Calculated properties

[r2SCAN with spin-orbit coupling] BeGeAs2 in #122: split-off energy of the valence edge in r2SCAN = 0.310 eV, spin splitting at the valence edge in r2SCAN = 0.000 meV, linear coefficient of the valence edge's spin splitting in r2SCAN = 0.06 eV Å, share of Rashba's pattern in the valence edge's spins in r2SCAN = 0.00 %, spin splitting at the conduction edge in r2SCAN = 0.000 meV
[r2SCAN with spin-orbit coupling] Ag2ZnSiTe4 in I-4: split-off energy of the valence edge in r2SCAN = 0.667 eV, spin splitting at the valence edge in r2SCAN = 27 meV, linear coefficient of the valence edge's spin splitting in r2SCAN = 0.45 eV Å, share of Rashba's pattern in the valence edge's spins in r2SCAN = 0.00 %, share of the valence edge's spins on one axis in r2SCAN = 50 %
[r2SCAN with spin-orbit coupling] MgCd2ZnSe4 in I-4: split-off energy of the valence edge in r2SCAN = 0.362 eV, spin splitting at the valence edge in r2SCAN = 0.000 meV, linear coefficient of the valence edge's spin splitting in r2SCAN = 0.06 eV Å, share of Rashba's pattern in the valence edge's spins in r2SCAN = 0.00 %, share of the valence edge's spins on one axis in r2SCAN = 50 %